Simulation summary

Within optB88-vdW//r2SCAN+rVV10, the reaction O-H* + Ru(EtCp)(dmpd) → O-Ru(EtCp)* + Hdmpd (Ru(EtCp)(dmpd) = (2,4-dimethylpentadienyl)(ethylcyclopentadienyl)ruthenium) at a full inhibitor layer of bis(dimethylamino)dimethylsilane (bound by SiMe2(NMe2)2 + H* → SiC4H12N* + C2H7N; 2.1 per nm²), less one molecule per cell, on amorphous SiO2 with 4.1×10¹⁴ OH/cm² (simulation cell cross-section 1.45 nm²) (remark: not checked against measurements; from a constrained structure, not a true saddle; one patch of a glass that a learned potential made; the reference layer relaxed to a lower form; the slab has a lower form) is found to have an apparent activation energy relative to the separated reactants of -0.04 eV, an activation barrier from the adsorbed state of 1.16 eV and a shift of the transition-state energy by the inhibitor, inhibited less uninhibited surface, each at its best site of 0.79 eV.
An O atom (bonded to 2 In and 1 Ga; 2.67 Å from the defect) at interstitial H (charge -1; as H on metal; nearest metals Zn at 1.7 Å, In at 1.9 Å, In at 2.8 Å, Zn at 3.0 Å and Zn at 3.2 Å) in amorphous In-Ga-Zn oxide (In:Ga:Zn = 3:1:2) was studied in LAK on r2SCAN geometries (remark: such values missed their lab check; a learned potential made the glass; usually not the lowest form at this charge; includes a lasting rearrangement of the glass), where its ¹⁷O QCC (C_Q) equals 5.20 MHz.